With HISS, we obtain for an As-vacancy defect close to the Al₂O₃-on-InAs(001) interface (InAs termination: In) (2.0 Å below interface 1 on the InAs side, top Al₂O₃/cation-terminated InAs(001) interface) (remark: one site in one model; a metastable level in HSE06; a nearby site is lower; a lower state of another sort isn't counted; includes a wider rearrangement of the stack; the defect moves or rebonds away from this site; the same calculation in HSE06 missed its lab check) a +2/+1 CTL relative to the InAs VBM of 0.12 eV.